Crystal & Space group & Functional & Remark & Result \\
\hline
B2 Eu1 Ir2 La1 N2 & #99 & DFT (r2SCAN) & - & optical absorption per unit volume of a small spherical particle in water between 400 and 700 nm 20 μm²/μm³; optical absorption per unit volume of a small spherical particle in water between 700 and 1350 nm 7.6 μm²/μm³ \\
La5 P8 Y3 & #166 & r²SCAN+rVV10 & - & optical absorption per unit volume of a small spherical particle in water between 400 and 700 nm 11 μm²/μm³; optical absorption per unit volume of a small spherical particle in water between 700 and 1350 nm 4.6 μm²/μm³ \\
Sn3 Zr5 & #193 & DFT (r2SCAN) & metallic, and in good metals electrons carry most of the heat & ratio of bulk modulus to shear modulus 1.89; longitudinal sound velocity v_L 5.05 km/s; shear wave velocity 2.81 km/s; average elastic wave velocity v_m 3.13 km/s; Debye temperature 329 K; minimum lattice thermal conductivity κ_min 0.74 W m-1 K-1 \\
Bi2 Cu1 Hf6 & #189 & DFT (r2SCAN) & - & average interband contribution to Im(ε) in the 800–2500 nm range 26 \\
Ga6 La4 Rh7 & #229 & DFT (r2SCAN) & - & cell volume per atom 18.9 Å³/atom \\
Al3 Ca8 Fe5 O20 & #1 & r²SCAN+U & - & dE_g/dP -25.2 meV/GPa; calculated dE_g/d ln V 3.60 eV; calculated volume deformation potential of the minimum direct band gap 3.61 eV; volume dependence of the magnetic moment, ∂ln m/∂ln V 0.04; bulk modulus −V(∂P/∂V) 143 GPa \\
Al1 Cd2 F8 K1 & #10 & r²SCAN + spin-orbit coupling & - & valence-band spin splitting 0.00 meV; k-linear spin-splitting coefficient of the valence band 0.00 eV Å; conduction-band spin splitting 0.00 meV; conduction-band spin-splitting coefficient α 0.00 eV Å \\
La2 Se4 Sr1 & #122 & r²SCAN+rVV10 & - & ratio of bulk modulus to shear modulus 1.80; longitudinal sound velocity v_L 4.24 km/s; shear wave velocity 2.39 km/s; average elastic wave velocity v_m 2.66 km/s; Debye temperature 264 K; minimum lattice thermal conductivity κ_min 0.56 W m-1 K-1 \\